DFT results

According to PBEsol on r2SCAN geometries, platinum diffusion by exchange with a vacancy in Ti₃SiC₂ (titanium silicon carbide) [P6₃/mmc, #194] (on the Si sublattice, in a pair with one Si vacancy) (remark: the same calculation in r2SCAN missed its lab check) has an extrinsic diffusion activation energy (fixed vacancy concentration) of 0.69 eV.
At the optB86b-vdW on r2SCAN geometries level, Mg migration by the vacancy mechanism in MoN [Pnma] (on Mo's site, paired with a vacancy of Mo, axes b < c < a) (remark: the same calculation in r2SCAN missed its lab check; the perfect host can distort, which makes this less sure; a structure wasn't relaxed in its final electronic state) shows an extrinsic diffusion activation energy (fixed vacancy concentration) of 2.79 eV.
At the PBEsol on r2SCAN geometries level, yttrium diffusion by exchange with a vacancy in V₂N (divanadium nitride) [P3̄1m, #162] (substituting for V, as a complex with a vacant V site) (remark: the same calculation in r2SCAN missed its lab check) shows an extrinsic diffusion activation energy (fixed vacancy concentration) of 2.22 eV.
According to RPBE on r2SCAN geometries, Fe migration by the vacancy mechanism in Ti2N [P42/mnm] (on Ti's site, paired with a vacancy of Ti) (remark: the same calculation in r2SCAN missed its lab check) has an extrinsic diffusion activation energy (fixed vacancy concentration) of 1.80 eV.
At the RPBE on r2SCAN geometries level, zirconium diffusion by exchange with a vacancy in W₂C (ditungsten carbide) [P3̄1m, #162] (on the W sublattice, in a pair with one W vacancy) (remark: the same calculation in r2SCAN missed its lab check) shows an extrinsic diffusion activation energy (fixed vacancy concentration) of 2.99 eV.
At the r²SCAN level, V migration by the vacancy mechanism in OsAl [Pm-3m] (on Al's site, paired with a vacancy of Al) (remark: this method missed its lab check; a lower, disordered structure isn't counted) shows an extrinsic diffusion activation energy (fixed vacancy concentration) of 4.92 eV.
At the RPBE on r2SCAN geometries level, indium diffusion by exchange with a vacancy in ScAl [Pm3̄m, #221] (on the Al sublattice, in a pair with one Al vacancy) (remark: the same calculation in r2SCAN missed its lab check; an upper bound) shows an extrinsic diffusion activation energy (fixed vacancy concentration) of 2.34 eV.
At the PBEsol on r2SCAN geometries level, Fe migration by the vacancy mechanism in NbN [P-6m2] (on N's site, paired with a vacancy of N) (remark: the same calculation in r2SCAN missed its lab check) shows an extrinsic diffusion activation energy (fixed vacancy concentration) of 1.19 eV.
At the PBEsol on r2SCAN geometries level, rhenium diffusion by exchange with a vacancy in Pd₂Si (palladium silicide) [P6̄2m, #189] (on the Pd sublattice, in a pair with one Pd vacancy) (remark: the same calculation in r2SCAN missed its lab check) shows an extrinsic diffusion activation energy (fixed vacancy concentration) of 1.33 eV.
At the optB86b-vdW on r2SCAN geometries level, beryllium diffusion by exchange with a vacancy in TaB₂ (tantalum diboride) [P6/mmm, #191] (on the Ta sublattice, in a pair with one Ta vacancy) (remark: the same calculation in r2SCAN missed its lab check) shows an extrinsic diffusion activation energy (fixed vacancy concentration) of 4.73 eV.
According to PBEsol on r2SCAN geometries, aluminum diffusion by exchange with a vacancy in ZrSi₂ (zirconium disilicide) [Cmcm, #63] (on Si's site, paired with a Si vacancy, axes c < a < b) (remark: the same calculation in r2SCAN missed its lab check) has an extrinsic diffusion activation energy (fixed vacancy concentration) of 1.24 eV.
According to optB86b-vdW on r2SCAN geometries, iridium diffusion by exchange with a vacancy in VN (vanadium nitride) [P6̄m2, #187] (substituting for V, as a complex with a vacant V site) (remark: the same calculation in r2SCAN missed its lab check) has an extrinsic diffusion activation energy (fixed vacancy concentration) of 2.27 eV.
According to r²SCAN, vanadium diffusion by exchange with a vacancy in NbC (niobium carbide) [Fm3̄m, #225] (on the Nb sublattice, in a pair with one Nb vacancy) (remark: this method missed its lab check) has an extrinsic diffusion activation energy (fixed vacancy concentration) of 4.42 eV.
According to optB86b-vdW on r2SCAN geometries, silicon diffusion by exchange with a vacancy in Mo₃Al [Pm3̄n, #223] (starting from Si_Mo + V_Mo, lowest-energy pair with Si moved to the Al site) (remark: the same calculation in r2SCAN missed its lab check; an upper bound) has an extrinsic diffusion activation energy (fixed vacancy concentration) of 1.54 eV.
At the PBEsol on r2SCAN geometries level, zinc diffusion by exchange with a vacancy in Ni₂Al₃ [P3̄m1, #164] (on the Ni sublattice, in a pair with one Ni vacancy) (remark: the same calculation in r2SCAN missed its lab check; an upper bound) shows an extrinsic diffusion activation energy (fixed vacancy concentration) of 2.73 eV.
According to r²SCAN, gold diffusion by exchange with a vacancy in NbAl₃ (niobium trialuminide) [I4/mmm, #139] (on the Al sublattice, in a pair with one Al vacancy) (remark: this method missed its lab check) has an extrinsic diffusion activation energy (fixed vacancy concentration) of 1.80 eV.